Calculated properties

crystal	space group	case	functional	remark	result
YInSe3	P3m1	Sb substituting for Se (next to 1 In), 1 in 27	r2SCAN+rVV10	-	total spin magnetic moment of the cell 1 μ_B; largest atomic spin magnetic moment 0.312 μ_B
stannite Cu2ZnGeS4	I-42m	Cr substituting for Cu, 1 in 10	PBEsol	-	total spin magnetic moment of the cell 4.926 μ_B; largest atomic spin magnetic moment 3.457 μ_B
SrSnS₃	No. 148	vanadium-on-tin substitution, site fraction 1/6	PBEsol	-	total spin magnetic moment of the cell 1 μ_B; largest atomic spin magnetic moment 0.858 μ_B
Ca₂SnO₄	No. 74	Bi_{Sn}, site fraction 1/4	r2SCAN	doubtful: the moment doesn't fit the electron count, so bands are partly filled on this k-mesh	total spin magnetic moment of the cell 0.889 μ_B; largest atomic spin magnetic moment 0.151 μ_B
angelellite (Fe₄As₂O₁₁)	-	Mn_{Fe} (site 2 of 2), site fraction 1/8	Hartree-Fock	not the ground state	total spin magnetic moment of the cell 39 μ_B; largest atomic spin magnetic moment 4.544 μ_B
Zn₂In₂S₅	No. 160	Ga_{Zn} (site 1 of 2), site fraction 1/8	HSE06+D3(BJ)	doubtful	total spin magnetic moment of the cell 0.000 μ_B; largest atomic spin magnetic moment 0.000 μ_B
ordered AlP₀.₅As₀.₅	No. 29	S_{As}, site fraction 1/8	PBEsol	-	total spin magnetic moment of the cell 0.927 μ_B; largest atomic spin magnetic moment 0.106 μ_B
HfMoFe₄	No. 216	Sc_{Hf}, site fraction 1/4	HSE06	doubtful	total spin magnetic moment of the cell 39.51 μ_B
GaSH	P1	Cd substituting for Ga (site 2 of 2), 1 in 8	rVV10	doubtful: the moment doesn't fit the electron count, so bands are partly filled on this k-mesh	total spin magnetic moment of the cell 0.889 μ_B; largest atomic spin magnetic moment 0.083 μ_B
Ba₂F₂BrI	No. 99	Te_{Br}, site fraction 1/4	PBEsol+D3(BJ)	-	total spin magnetic moment of the cell 1 μ_B; largest atomic spin magnetic moment 0.748 μ_B
LiLuC2O6	R-3	Ti substituting for Lu, 1 in 4	PBEsol+SOC	-	total spin magnetic moment of the cell 0.999 μ_B; largest atomic spin magnetic moment 0.881 μ_B; largest orbital moment magnitude on any atom 0.351 μ_B
ordered LiCl₀.₅Br₀.₅	No. 122	Te_{Cl}, site fraction 1/8	MS-PBEl	-	total spin magnetic moment of the cell 1 μ_B; largest atomic spin magnetic moment 0.439 μ_B
perovskite YScO₃	-	Hf_{Y}, site fraction 1/8	r2SCAN+rVV10	-	total spin magnetic moment of the cell 1 μ_B; largest atomic spin magnetic moment 0.210 μ_B
NaBa3NbO6	R-3c	neutral Nb vacancy, 44-atom cell	EV93	-	total spin magnetic moment of the cell 5.002 μ_B; largest atomic spin magnetic moment 0.585 μ_B
ordered W₀.₇₅Mo₀.₂₅SeTe	No. 187	Sb_{Mo}, site fraction 1/4	rVV10	doubtful	total spin magnetic moment of the cell 0.217 μ_B; largest atomic spin magnetic moment 0.057 μ_B
ordered MoS₁.₄Se₀.₂Te₀.₄	-	I_{Te} (site 2 of 2) in a sheet, with 25% iodine	PBEsol	-	total spin magnetic moment of the cell 1 μ_B; largest atomic spin magnetic moment 0.241 μ_B
ordered Ga₀.₆₂₅Al₀.₃₇₅P	No. 8	Ge_{P} (site 4 of 8), site fraction 1/16	r2SCAN	doubtful: the moment doesn't fit the electron count, so bands are partly filled on this k-mesh	total spin magnetic moment of the cell 0.556 μ_B; largest atomic spin magnetic moment 0.118 μ_B
Zn₃Mo₂O₉	No. 11	H_{O} (site 7 of 7), site fraction 1/18	PBEsol	-	total spin magnetic moment of the cell 1 μ_B
cubic BaZrO₃	No. 221	P_{O}, site fraction 1/24	BEEF-vdW	-	total spin magnetic moment of the cell 1 μ_B; largest atomic spin magnetic moment 0.320 μ_B
Mo₃VS₆Se₂	No. 156	neutral Oᵢ, simulation box of 36 atoms	HISS	doubtful: the cells may differ in a second way, such as a distortion that only some of them made, so their differences needn't come from the stated change	total spin magnetic moment of the cell 3.128 μ_B; largest atomic spin magnetic moment 1.205 μ_B
Ba5Ta4O15	P-3m1	Hf substituting for Ta (3-fold site), 1 in 4	LDA	-	total spin magnetic moment of the cell 1 μ_B; largest atomic spin magnetic moment 0.301 μ_B
YAgZrS4	Imma	Bi substituting for S (next to 1 Ag, 2 Y and 1 Zr), 1 in 16	PBEsol	doubtful	total spin magnetic moment of the cell 0.116 μ_B; largest atomic spin magnetic moment 0.032 μ_B
NbAsO₅	No. 85	Zr_{Nb}, site fraction 1/4	TASK	-	total spin magnetic moment of the cell 0.998 μ_B; largest atomic spin magnetic moment 0.586 μ_B
HfMoO₄	No. 65	neutral V_{Hf}, simulation box of 24 atoms	HSE06	-	total spin magnetic moment of the cell 4 μ_B; largest atomic spin magnetic moment 0.719 μ_B
KBr3	R-3m	Te substituting for Br (2-fold site), 1 in 24	r2SCAN	-	total spin magnetic moment of the cell 1 μ_B; largest atomic spin magnetic moment 0.512 μ_B
NbCoGe	F-43m	W substituting for Nb, 1 in 8	r2SCAN	doubtful: the moment doesn't fit the electron count, so bands are partly filled on this k-mesh	total spin magnetic moment of the cell 0.556 μ_B; largest atomic spin magnetic moment 0.079 μ_B
CaHCl₂	No. 2	Se_{Cl} (site 1 of 2), site fraction 1/20	PBEsol	-	total spin magnetic moment of the cell 1 μ_B; largest atomic spin magnetic moment 0.671 μ_B
CsCu₃S₂	No. 164	As_{S}, site fraction 1/12	HSE06	doubtful	total spin magnetic moment of the cell 0.000 μ_B; largest atomic spin magnetic moment 0.000 μ_B
Cu₂CdGeTe₄	No. 121	Re_{Cd}, site fraction 1/4	r2SCAN+D3(BJ)-ATM	-	total spin magnetic moment of the cell 0.987 μ_B
Ti₂GaC MAX phase	-	Fe_{Ga}, site fraction 1/8	r2SCAN	doubtful	total spin magnetic moment of the cell 1.475 μ_B
LiLa2FeO6	R-3	Pb substituting for Fe, 1 in 4	WC	not the ground state	total spin magnetic moment of the cell 10 μ_B; largest atomic spin magnetic moment 2.293 μ_B
HfSiC₂	No. 115	B_{C}, site fraction 1/16	LDA	-	total spin magnetic moment of the cell 0.906 μ_B; largest atomic spin magnetic moment 0.097 μ_B